First-principles data

the gas-phase dissociative ionization e⁻ + Al(SiH3)Cl2 → Al(SiH3)Cl + Cl⁺ + 2 e⁻ by B2GP-PLYP-D3(BJ)//ωB97X-D3(BJ) (remark: not checked against measurements) -> thermochemical threshold energy at 0 K 17.82 eV
MoOBr3 on Mo(111) by r2SCAN+rVV10//rev-vdW-DF2 (remark: the same calculation in rev-vdW-DF2 missed its lab check; some starts fell apart, so it may be short-lived) -> adsorption energy (negative if bound) -6.11 eV, formation energy (against Mo(s), HBr(g), H2O(g) and H2(g)) -6.87 eV
Ta in Im-3m, in shear on (112) along [-1-11], other stresses relaxed by r2SCAN -> strain energy (at 1.4% shear strain) 0.6 meV/atom, strain energy (at 3.5% shear strain) 3.8 meV/atom, strain energy (at 7% shear strain) 15.5 meV/atom, strain energy (at 10.5% shear strain) 33.7 meV/atom, strain energy (at 14% shear strain) 55.8 meV/atom
hydroxylated monoclinic HfO2 (-111) facet with 2.3 terminal OH and 2.3 μ-OH groups per nm², C atom (bonded to 3 H and C) of intact adsorbed HexSH, surface coverage 0.76 nm⁻² by HSE06 ΔSCF on r2SCAN+rVV10 geometries (remark: its lab check passed, but had no case like this) -> core-level C 1s binding energy (from the vacuum level of the adsorbate-free surface, calibrated to one measured line) 289.70 eV
the reaction Ru(EtCp)(dmpd)* + H* → Ru(EtCp)* + Hdmpd* on Ru(0001), Hdmpd: 2,4-dimethyl-1,3-pentadiene, dmpd: 2,4-dimethylpentadienyl by harmonic transition-state theory on r2SCAN+rVV10//rev-vdW-DF2 (remark: the same calculation in rev-vdW-DF2 missed its lab check on barriers; an adsorbed state has a lower form, perhaps behind a barrier; the path may rise further; only an estimate, as no saddle converged) -> log10 of the forward rate constant in s⁻¹ (200 °C, per site at unit coverages) 0.9, log10 of the forward rate constant in s⁻¹ (300 °C, per site at unit coverages) 2.8, log10 of the forward rate constant in s⁻¹ (400 °C, per site at unit coverages) 4.2
W (110), bare, reaction [C2H3O2]* + MoCl5 → Cl* + [C2H3O2]MoCl4* at a full inhibitor layer of acetic acid (bound by AcOH → C2H3O2* + ½ H2; 7.4 per nm²), less one molecule per cell,, A = 1.48 nm² per cell by rev-vdW-DF2//r2SCAN+rVV10 (remark: not checked against measurements; from a constrained structure, not a true saddle; the adsorbed precursor is ionized, so this holds only at about one per cell; the true top may be higher) -> activation barrier (from the adsorbed state) 3.18 eV
clean NiAl(110), surface Ni atom (bonded to 6 Al and 4 Ni, and to Si of the adsorbate; 0.1 Å below the adsorbate-free surface's top heavy atom) beside reacted Si2Cl6 (split into Cl5Si2 (on Ni) and Cl (on Al and Ni)), surface coverage 1.08 nm⁻² by r2SCAN on r2SCAN+rVV10 geometries (remark: other products may be lower) -> Bader charge of Ni (ground state) -1.89 e, Bader charge of Ni (with the core hole, counting its charge) -1.09 e
Chevrel phase LiMo6Se8 in R-3, r2SCAN structure by r2SCAN + Boltzmann transport with a constant relaxation time (remark: this method missed its lab check on Hall coefficients for a constant mean free path; the mean Hall coefficient's sign depends on the scattering that is assumed) -> ordinary weak-field Hall coefficient at 295 K (negative if electron-like) (field along a) -4.63 ×10⁻¹⁰ m³/C, ordinary weak-field Hall coefficient at 295 K (negative if electron-like) (field along c) -1.85 ×10⁻¹⁰ m³/C, ordinary weak-field Hall coefficient at 295 K (negative if electron-like) (averaged over directions) -3.71 ×10⁻¹⁰ m³/C
Nb in Im-3m, Si on Nb's site at the 1/2⟨111⟩ edge dislocation, Burgers vector 1/2⟨111⟩, line along ⟨112⟩, glide plane (110), one defect per 8.0 Å of line by PBEsol (remark: the same calculation in r2SCAN missed its lab check in other metals) -> binding energy to the dislocation (positive if they attract) 0.71 eV
tetragonal Ru2Al3 in I4/mmm, N_i diffusion, slowest direction, parallel to [001] by r2SCAN+rVV10 + harmonic transition-state theory on rescaled r2SCAN geometries and vibrations (remark: not checked against measurements; reaching this path from the most stable site may cost more) -> log10 of the diffusivity in m²/s (100 °C) -40.7, log10 of the diffusivity in m²/s (400 °C) -25.0, log10 of the diffusivity in m²/s (800 °C) -17.7, activation energy of diffusion (Arrhenius slope at 400 °C) 2.61 eV, log10 of the diffusion prefactor D0 in m²/s (400 °C) -5.5
gallium zinc oxide (amorphous, 1 Ga per 2 Zn), Zn atom (neighbours O at 1.92, 1.94, 2.03 and 2.14 Å; H at 1.83 Å; nearest metal Zn at 2.79 Å; 1.83 Å from the defect) at interstitial H (charge 0; as H on metal; nearest metals Zn at 1.7 Å, Zn at 1.8 Å, Zn at 1.9 Å, Zn at 2.8 Å and Zn at 3.5 Å) by LAK on r2SCAN geometries (remark: a learned potential made the glass; the structure isn't a minimum in HSE06; this form is never the stable one in HSE06) -> net s spin on the atom (in its PAW sphere) -0.002 electrons, net p spin on the atom (in its PAW sphere) 0.002 electrons, net d spin on the atom (in its PAW sphere) 0.034 electrons
gaseous Nb(NtBu)Br2⁻, triplet, anion of: dibromo(tert-butylimido)niobium by ωB97X-D3(BJ) -> Nb-N distance 1.767 Å, Nb-Br distance (center to ligand) 2.573 Å, Br-Nb-Br angle 123 degrees, Br-Nb-N angle 119 degrees
gas-phase reaction TiI4 + H2O → TiI3(OH) + HI by ωB97M(2)//PBE0-D3(BJ) (remark: not checked against measurements; the barrier from the reactants' complex may be much higher) -> activation enthalpy at 298 K (one step, from separated reactants) 62.7 kJ/mol
amorphous multicomponent oxide with In, Ga and Zn cations in a mole ratio of 2:2:1, In atom (bonded to 5 O at 2.03 to 2.29 Å), undefected host, quenched structure no. 5 by r2SCAN with semicore states (remark: such values missed their lab check, which had only other elements; a learned potential made the glass) -> quadrupole coupling C_Q of ¹¹⁵In -294 MHz
single Re atom on unsupported 1H-phase TaS2 monolayer with one Ta atom removed by r2SCAN+rVV10 on rev-vdW-DF2 geometries (remark: this method missed its lab check; the top is a crossing of two electronic states; noisy, as this method makes the sheet falsely magnetic) -> energy relative to an adatom on the pristine sheet (at the transition state for passing through) -1.27 eV
gaseous GeH2(CO) by PBE0-D3(BJ) -> Ge-H distance (centre to ligand) 1.580 Å, Ge-C distance (centre to ligand) 2.006 Å, intrinsic atomic orbital charge on the central Ge 0.02 e, Bader charge on the central Ge 0.82 e
Ta(NMe2)5 adsorbed on bare Cu(111), coverage 0.67 per nm², intact by r2SCAN+rVV10 (remark: this method missed its lab check) -> adsorption energy (negative if bound) -1.24 eV
oxygen atom at a regular site near the amorphous SiO2/amorphous InGaZnO4 interface, 4.3 Å into the amorphous InGaZnO4 from interface 2, total charge +1, reaction: O-H → H on another O, sought towards the channel's middle by HISS (remark: one path at one site in one model; the products have a lower arrangement; not checked against measurements) -> reverse barrier 0.58 eV, reaction energy (final less initial state) -0.16 eV
cubic carbon in Fd-3m, Cr_C center, uncharged, 2 unpaired e⁻ by HSE06 (remark: from a small supercell, whose images affect the defect strongly) -> on-site force constant of Cr (in any direction) 38.3 eV/Å²
amorphous SiO2 with 4.1 OH/nm², tricarbonyl(trimethylenemethane)ruthenium adsorbed on a full inhibitor layer of 1,2,4-triazole (bound by triazole + OH* → C2H2N3* + H2O; 3.4 per nm²), less one molecule per cell,, A = 1.45 nm² per cell by transition-state theory on optB88-vdW//r2SCAN+rVV10 (remark: not checked against measurements; one patch of a glass that a learned potential made; the slab has a lower form; with estimated vibrations) -> Arrhenius activation energy of molecular desorption (250 °C) 0.74 eV, log10 of the rate constant of molecular desorption in s⁻¹ (150 °C) 8.8, log10 of the rate constant of molecular desorption in s⁻¹ (250 °C) 10.5, log10 of the rate constant of molecular desorption in s⁻¹ (350 °C) 11.6
the gas-phase ligand exchange Ti(N(CH3)2)4 + BH3 → TiH(N(CH3)2)3 + BH2N(CH3)2 by ωB97X-D3(BJ) -> transition-state entropy at 298 K and 1 bar (relative to the separated reactants, singlet path, step 2 of 2) -160.3 J/(mol K), zero-point contribution to the transition-state enthalpy (relative to the separated reactants, singlet path, step 2 of 2) 13.6 kJ/mol
Ge (Fd-3m) substitutionally doped with 1.4×10²¹ cm⁻³ Ga (3.12 at.%), periodic dopants in charge state q = 0, undoped lattice parameters from r2SCAN, w/o SOC, CB edge taken as E_c(L) by r2SCAN (remark: not checked against measurements) -> shift of the valence band edge on doping (aligned at the host's cores) 0.149 eV, spectral weight kept by the valence band edge 97 %, share of the valence band edge on Ga 4.1 %, shift of the conduction band edge on doping (aligned at the host's cores) 0.120 eV, spectral weight kept by the conduction band edge 97 %, share of the conduction band edge on Ga 2.2 %
gas-phase dissociative ionization e⁻ + GaCl2(OiPr) → GaCl2⁺ + OiPr + 2 e⁻ by PBE0-D3(BJ)//ωB97X-D3(BJ) (remark: not checked against measurements) -> thermochemical threshold energy at 0 K 11.71 eV
an O vacancy in amorphous In-Ga-Zn oxide (In:Ga:Zn = 3:1:1), 168-atom sample no. 7 by DD-PBE0 + transition-state theory with r2SCAN prefactors (remark: a learned potential made the glass; not checked against measurements; the highest saddle's energy is only estimated; corrected for the glass's own relaxation) -> log10 of the defect's diffusivity in cm²/s (at 300 °C, Fermi level at the conduction band minimum, with trapping at charge 0) -9.2